Calculated properties

elemental silicon-I, substitutional Cd (CdSi), charge -1, spin 1/2, about Cs symmetry, nucleus: Si with 3 Si at 2.32 to 2.35 Å and 1 Cd at 2.49 Å, 4.07 Å from the atom with the most spin, mean of 2 alike by DD-PBE0 on HSE06 geometries (remark: sensitive to the k-mesh) -> Voronoi spin population of the atom 0.043 electrons
gas-phase dissociative electron attachment e⁻ + SnMe2F2 → SnMeF2⁻ + CH3 by r²SCAN-D4//ωB97X-D3(BJ) (remark: not checked against measurements) -> thermochemical threshold Eth(0 K) -0.09 eV